DFT results

compound & symmetry & system & theory & remark & result \\
\hline
ordered Mg$_{0.5}$Zn$_{0.5}$Se & Pmn2$_{1}$ & aluminum incorporated on the magnesium sublattice ($\mathrm{Al_{Mg}}$) & r²SCAN+rVV10 with HSE06 band edges & - & transition level above valence band (+1/0) 2.97 eV; transition level below conduction band (+1/0) 0.04 eV \\
La2Pd2O5 & P42/m & Zr on La's site & r²SCAN with HSE06 band edges & further charges may be stable & unpaired electrons (charge +1) 0.00; unpaired electrons (charge 0) 1 \\
MnFeV$_{4}$O$_{12}$(010) surface & C2 & top layer 2 O, then MnV$_{2}$, from the bulk band edges & r²SCAN+U & - & ionization energy 6.88 eV \\
BaBi$_{2}$O$_{4}$ & C2/m & lanthanum incorporated on the barium sublattice ($\mathrm{La_{Ba}}$) & hybrid DFT (HSE06) & further charges may be stable & transition level above valence band (+1/0) 3.69 eV; transition level below conduction band (+1/0) 0.03 eV \\